1. Sn2AsSe (R-3m): anisotropic Eliashberg theory in PBEsol Tc obtained by solving the anisotropic Eliashberg equations 10.3 K